{"compound": "AgBiCl4", "space_group": "C2/c", "method": "r2SCAN+SOC", "valence spin splitting [meV]": 0.00, "valence spin splitting coefficient α [eV Å]": 0.00, "conduction spin splitting [meV]": 0.00, "conduction spin splitting coefficient α [eV Å]": 0.00}
{"compound": "monoclinic CdSn2O2IBr", "space_group": "Cm", "method": "r2SCAN+rVV10", "calculated least direct gap [eV]": 2.09, "calculated band gap with spin-orbit coupling [eV]": 1.83}